Computed values

ωB97M-V/C-PCM//B3LYP-D4 with no outer waters predicts that the aqueous equilibrium [Pb(H2O)6]²⁺ + H3SiO4⁻ ⇌ [Pb(H3SiO4)(H2O)3]⁺ + 3 H2O (ligand, in any protonation state: silicate) (remark: the same calculation in ωB97M-V/SMD missed its lab check) has a log K for binding at 25 °C of 18.1.

r²SCAN+rVV10 predicts that B-substituted AlN in the layered hexagonal phase, kept flat, with B at 4.17% cation-site occupancy (zero pressure, one Al46B2N48 SQS) (remark: not checked against measurements) has an a-axis length of 3.247 Å and a c-axis lattice parameter of 4.197 Å.

harmonic transition-state theory on r²SCAN+rVV10//rev-vdW-DF2 predicts that the reaction CH2CHCHCH* + O* → CH2CHCCH* + OH* on Ru(10-15) (remark: the same calculation in rev-vdW-DF2 missed its lab check on barriers) has a 200 °C forward rate constant per site at unit coverages, log10(k/s⁻¹) of -4.1, a 300 °C forward rate constant per site at unit coverages, log10(k/s⁻¹) of -1.1, a 400 °C forward rate constant per site at unit coverages, log10(k/s⁻¹) of 1.1 and a log10 kb (s⁻¹ per site, unit coverages) at 300 °C of -1.4.

HSE06 hybrid DFT gives a nitrogen atom occupying a sulfur lattice site in 2H-molybdenum(IV) sulfide (P6_3/mmc, #194) (2H polytype, at the measured lattice, charge 0, C3v symmetry, local vibrational mode: the 2nd highest of 3, 2-fold degenerate) a vibrational frequency in the harmonic approximation of 563 cm⁻¹.

HSE06-D3(BJ)//r²SCAN+rVV10 predicts that the reaction Ge2H6(g) → GeH3* + GeH3* (dissociative adsorption) at the two atoms of one dimer (bare Si and bare Si) on otherwise H-terminated Si0.5Ge0.5(001)-(2×1), coherently strained to Si (−2.0% strain) (surface supercell of 2.36 nm²) (remark: not checked against measurements; one random arrangement of the alloy) has an adsorption energy before reaction (negative if bound) of -0.71 eV and an E_rxn (product vs. separated reactants) of -2.85 eV.

GGA-PBEsol gives Ce-substituted Pca2₁ Hf0.5Zr0.5O2, 6.25% of cation sites ((111) thin film under 0% epitaxial strain, equal biaxial, one Hf15Zr15Ce2O64 SQS supercell, single-domain, Cartesian 1 along the longest lattice vector of the polar cell, 3 along +P with fluorite as the zero of polarization) (remark: not checked against measurements) a piezoelectric stress coefficient e33 of -1.46 C/m², a piezoelectric stress coefficient e31 of -1.47 C/m², a piezoelectric stress coefficient e32 of -1.56 C/m², a piezoelectric stress coefficient e15 of -0.19 C/m² and a piezoelectric stress coefficient e24 of 0.73 C/m².

optB88-vdW//rev-vdW-DF2 gives the reaction 2 MoOF4(g) + 2 NH3(g) → Mo(s) + MoO2F2(g) + N2(g) + 6 HF(g) (remark: this method missed its lab check, putting depositions too far uphill) a reaction energy without zero-point or thermal corrections of 4.06 eV, a ΔG_rxn (200 °C, each gas at 1 bar) of 1.19 eV, a ΔG_rxn (300 °C, each gas at 1 bar) of 0.65 eV and a ΔG_rxn (400 °C, each gas at 1 bar) of 0.10 eV.

r²SCAN ΔSCF on r²SCAN+rVV10 geometries predicts that a Hf atom (in Cl3Hf; bonded to 3 Cl, and to 3 O of the surface) of the adsorbed product of the step O-H* + HfCl4 → O-HfCl3* + HCl on hydroxylated monoclinic HfO2(001), with 7.6 bridging OH per nm² (coverage 0.95 per nm²) (remark: its lab check passed, but had no case like this; the product may have lower forms; less sure for a transition metal in a compound) has a Hf 4f7/2 binding energy shift relative to the substrate peak of 0.55 eV, an initial-state contribution to the Hf 4f7/2 core-level shift relative to the substrate peak of 0.35 eV and a Hf 4f7/2 final-state shift vs. the substrate line of 0.20 eV.

LAK on r²SCAN geometries gives an O atom (bonded to 3 In and 1 Zn; 3.93 Å from the defect) at interstitial H (charge -1; as H on metal; nearest metals Zn at 1.6 Å, Ga at 1.8 Å, Ga at 2.7 Å, In at 3.1 Å and Ga at 3.3 Å) in InGaZnO4 (amorphous) (remark: such values missed their lab check; a learned potential made the glass; usually not the lowest form at this charge) a ¹⁷O C_Q of -2.83 MHz.

transition-state theory on r²SCAN+rVV10 gives the reaction N-H* + MoCl5 → N-MoCl4* + HCl at a full inhibitor layer of benzoic acid (bound by PhCOOH + NH2* → C7H5O2* + NH3; 4.3 per nm²) on a-Si3N4 surface bearing 4.3 NH2 groups and 4.3 NH groups per nm² (cell footprint 1.16 nm², gas pressure set to 10 Pa) (remark: not checked against measurements; a higher saddle may lie on the way; an unconfirmed saddle; its edge-sharing tetrahedra may be unusually reactive; one patch of a glass that a learned potential made; the slab has a lower form; with estimated vibrations) an Arrhenius activation energy Ea with the adsorbed state as initial state, T = 400 °C of 2.38 eV, a log10 of the attempt frequency for reaction from the adsorbed state in s⁻¹ at 400 °C of 10.7, a log10(k/s⁻¹) from the adsorbed state at 400 °C of -7.1 and a log10 of the probability of reaction per gas-surface collision at 400 °C of -19.8.

r²SCAN+rVV10 gives a gain peak (mostly the symmetric C-H stretch of CH3 bonded to Si) in the infrared difference spectrum (after less before, reacting groups only, field normal to the surface, 20 cm-1 line width) of the step SiMe3(NMe2) → SiMe3* + NMe2* on α-Al2O3(0001) surface without adsorbates (simulation cell of 1.4 nm²) (remark: such values missed their lab check in r2SCAN+rVV10; the product may have lower forms) a vibrational frequency in the harmonic approximation of 3001 cm⁻¹.

transition-state theory on r²SCAN+rVV10 gives the reaction O-H* + Ru(EtCp)2 → O-Ru(EtCp)* + EtCpH (Ru(EtCp)2 = bis(ethylcyclopentadienyl)ruthenium) at a full inhibitor layer of bis(dimethylamino)dimethylsilane (bound by SiMe2(NMe2)2 + 2 H* → SiC4H13N* + C2H7N; 2.0 per nm²), less one molecule per cell, on amorphous WO3 with 4.1 OH/nm² (model of the native oxide on W) (cell footprint 1.46 nm², gas pressure set to 10 Pa) (remark: not checked against measurements; from a constrained structure, not a true saddle; one patch of a glass that a learned potential made; with estimated vibrations) an Arrhenius activation energy Ea with the adsorbed state as initial state, T = 250 °C of 1.86 eV, a log10 of the attempt frequency for reaction from the adsorbed state in s⁻¹ at 250 °C of 13.2, a log10(k/s⁻¹) from the adsorbed state at 250 °C of -4.7, a log10(k_−1/s⁻¹) for the reverse step at 250 °C of 12.7 and a log10 of the probability of reaction per gas-surface collision at 250 °C of -13.5.